DFT results

Cl on O's site next to interstitial O in monoclinic ZrO2 in P21/c (charge +1, on the O site with 3 Zr at 2.05 to 2.16 Å, atom: Cl with 4 Zr at 2.45 to 2.93 Å and 10 O at 2.59 to 3.10 Å, part of the defect) was studied in PBEsol ΔSCF on r2SCAN geometries (remark: such values missed their lab check, which had only other elements), where its Cl 2p BE shift referenced to the chlorine-on-oxygen defect with charge +1 equals -0.10 eV.